Computed values

Formula; Space group; System; Method; Remark; Result
cubic zirconium(IV) carbide; Fm-3m; Mn diffusion via vacancies, on C's site, paired with a vacancy of C, rich limits set by the pure elements or spontaneous vacancies, ignoring other compounds; optB86b-vdW on r2SCAN geometries; "the same calculation in r2SCAN missed its lab check; a lower path may be missing; diffusion in real samples may be far faster"; "Q with thermal equilibrium vacancies (Zr-rich limit) 1.75 eV; Q with thermal equilibrium vacancies (C-rich limit) 2.94 eV"
hydroxylated wurtzite ZnO(0001), with 5.6 bridging OH per nm²; -; reaction OH* + H2S → SH* + H2O (surface group's replacement), 1.08 nm² cell; r2SCAN+rVV10; "not checked against measurements; the polar slab has an unscreened field; the product isn't quite the equation's"; reaction energy excluding product desorption (separated reactants to adsorbed products) -1.78 eV
clean (-111)-oriented monoclinic ZrO2 surface; -; "F atom (bonded to C, and to Zr of the surface; one of 2 alike) of intact adsorbed octafluorocyclobutane, coverage 0.75 per nm²"; r2SCAN ΔSCF on r2SCAN+rVV10 geometries; its lab check passed, but had no case like this; F 1s binding energy (referenced to the vacuum level of the adsorbate-free surface, calibrated to one measured line) 694.14 eV
NH2/NH-terminated β-Si3N4(0001) (6.0 NH2 nm⁻², 6.0 NH nm⁻²); -; reaction N-H* + VCl4 → N-VCl3* + HCl (first ligand exchange), 1.50 nm² cell; r2SCAN+rVV10; -; "TS distance between the V and N atoms that become bonded 1.84 Å; transition-state interatomic distance of the N–H bond broken in the reaction 1.54 Å; transition-state interatomic distance of the V–Cl bond broken in the reaction 2.84 Å; lower bound on the imaginary frequency of the transition state 257 cm^-1"
α-cristobalite SiO2(101) surface with 4.9 single silanol groups per nm²; -; "band of the Si-O stretch of O bonded to Mo and Si (mixed with the Si-O stretch of OH bonded to Si; Mo-O stretch of O bonded to Mo and Si; one mode per cell) at the reacting site after the step O-MoCl4* + N2H4 → O-MoCl3(NHNH2)* + HCl (earlier: MoCl5 binds at O-H and loses Cl as HCl), 1.6 nm² cell"; rev-vdW-DF2; "not checked against measurements; the product may have lower forms"; IR intensity per cell from the dynamic dipole normal to the surface 140 km/mol
bare monoclinic HfO2(001); -; "B atom (bonded to 4 H and B; 1.8 Å above the adsorbate-free surface's top heavy atom) of intact adsorbed B2H6, coverage 0.95 per nm²"; r2SCAN+rVV10; "the surface is metastable, as it has a lower form; at best metastable, as a reacted form is lower; a bond of the surface opens"; "smallest bond length d(B–H) 1.18 Å; longest B-H bond distance 1.33 Å; r(B-B) 1.70 Å"
initially bare TiN(111), ending in Ti, then modified (N replaced by 3 Cl: 3.2 per nm²); -; recoil ejection of Cl from the surface, kick along the outward normal to the Cl atom, which has 3 Cl-Ti bonds to the surface and is outermost, 0.93 nm² cell at 0 K; RPBE on r2SCAN geometries; not checked against measurements; single-point removal energy of neutral Cl with no geometry optimization 3.99 eV
tetragonal strontium titanium trioxide; -; Ru atom occupying a Ti lattice site, charge 0, spin 1, about C1 symmetry, nucleus: Ru with 6 O at 1.90 to 2.01 Å, part of the defect and with the most spin; HSE; "transition-metal guests' couplings missed their lab check; some of the distortion may be the host's own; the orbital term is left out, and may be large"; "¹⁰¹Ru HFC tensor eigenvalue with the smallest absolute value 36.9 MHz; ¹⁰¹Ru A-tensor eigenvalue with the second-largest absolute value 90.5 MHz; ¹⁰¹Ru HFC principal value Ai (largest in magnitude) 90.5 MHz; A_iso,cp(¹⁰¹Ru) 20.6 MHz"